{"formula": "rhombohedral Ni4In7Sb", "sg": "R3m, #160", "xc": "SevenNet-0 (machine-learned potential)", "compression modulus [GPa]": 77}
{"formula": "L12 PdAu3", "sg": "Pm-3m, #221", "xc": "AM05", "compression modulus [GPa]": 181}
{"formula": "SrI2", "sg": "Fm-3m", "xc": "GGA-PBE", "compression modulus [GPa]": 22}
{"formula": "rhombohedral LuGa2AlO6", "sg": "R3, #146", "xc": "MACE-MPA-0 (machine-learned potential)", "compression modulus [GPa]": 177}
{"formula": "purple plague (AuAl2)", "xc": "PET-OMAD-S (machine-learned potential)", "compression modulus [GPa]": 102}
{"formula": "tetragonal C", "sg": "P43212, #96", "measured": "C (diamond, Fd-3m): bulk modulus = 443 GPa (polycrystal, CVD diamond)", "xc": "GGA-PBEsol", "compression modulus [GPa]": 418}
{"formula": "monoclinic ordered In0.375Al0.625P", "sg": "Cm, #8", "xc": "PET-OMat-S (machine-learned potential)", "compression modulus [GPa]": 73}
{"formula": "alpha-NaOH", "sg": "Cmcm", "xc": "AM05", "compression modulus [GPa]": 23}
{"formula": "cubic ordered AlAs0.25P0.75", "sg": "P-43m, #215", "xc": "GGA-PBEsol", "compression modulus [GPa]": 83}
{"formula": "cubic Rh", "sg": "Fm-3m, #225", "measured": "bulk modulus = 266.5 GPa (300 K)", "xc": "r²SCAN", "compression modulus [GPa]": 283}
{"formula": "monoclinic MgHfO3", "sg": "C2/m, #12", "xc": "SevenNet-0 (machine-learned potential)", "compression modulus [GPa]": 102}
{"formula": "rhombohedral Hf3ZrCN3", "sg": "R3m, #160", "xc": "PET-OMat-S (machine-learned potential)", "compression modulus [GPa]": 238}
{"formula": "rhombohedral YSc4N5", "sg": "R-3m, #166", "xc": "MACE-MPA-0+D3(BJ) (machine-learned potential)", "compression modulus [GPa]": 190}
{"formula": "orthorhombic Al6P5As", "sg": "C222, #21", "xc": "GFN1-xTB (tight binding)", "compression modulus [GPa]": 70}
{"formula": "SnPb4SSe4", "sg": "C2/m", "xc": "PET-OMat-S (machine-learned potential)", "compression modulus [GPa]": 46}
{"formula": "tetragonal Ba2ZrSnO6", "sg": "P4/mmm, #123", "xc": "SevenNet-l3i5+D3(BJ) (machine-learned potential)", "compression modulus [GPa]": 151}